Simulation summary

| Crystal | Symmetry | System | Theory | Remark | Defect formation energy [eV] |
|---|---|---|---|---|---|
| GaS | - | neutral vacancy on the Ga sublattice (VGa) in a sheet, 36-atom cell, S-rich | r2SCAN+rVV10 | doubtful: it includes the strain energy of another functional's geometry | 2.31 |
| trigonal As3In6PSb2 | #156 | neutral As self-interstitial (As_i), 36-atom cell, from the pure elements | r²SCAN | doubtful | 0.37 |
| trigonal Cl3K2Na | #164 | neutral vacancy on the Na sublattice (VNa), under -1.2% of biaxial strain in the (0001) plane ({111} on the underlying cubic axes), 24-atom cell, from the pure elements | SevenNet-l3i5 (machine-learned potential) | - | 3.81 |
| monoclinic Al3In2Sb5 | #8 | neutral In self-interstitial (In_i), 30-atom cell, from the pure elements | PBE+D3 | doubtful: it includes the strain energy of another functional's geometry | 1.80 |